First-principles data

## WPtSe$_4$ (No. 11)
r2SCAN+rVV10 results
D$_{calc}$: 8.96 g/cm3
E$_{hull}$ (compound itself excluded from the hull): 79 meV atom⁻¹
cohesive energy: 4.67 eV per atom
N(E$_F$): 0.28 per eV per atom